NiRhAs (P4/nmm); r2SCAN; permittivity at 633 nm (ε1) 4.3; permittivity at 633 nm (ε2) 23
SrMnSb2 (P4/nmm); r2SCAN+rVV10; permittivity at 633 nm (ε1) 3.3; permittivity at 633 nm (ε2) 7.5
ordered Mg₀.₅Zn₀.₅Ni (P4/mmm); r2SCAN; permittivity at 633 nm (ε1) -8.5; permittivity at 633 nm (ε2) 14
HfTiCoRh (F4̄3m); r2SCAN; permittivity at 633 nm (ε1) 4.9; permittivity at 633 nm (ε2) 19
SrAuIn₂ (Cmcm); r2SCAN; permittivity at 633 nm (ε1) -0.72; permittivity at 633 nm (ε2) 19
Nb4InSnC2 (P-6m2); r2SCAN; permittivity at 633 nm (ε1) 4.7; permittivity at 633 nm (ε2) 17
Sc5MgAs6 (C2/m); r2SCAN; permittivity at 633 nm (ε1) 6.4; permittivity at 633 nm (ε2) 12
ZrPdZn₄ (P6/mmm); r2SCAN; permittivity at 633 nm (ε1) 0.36; permittivity at 633 nm (ε2) 15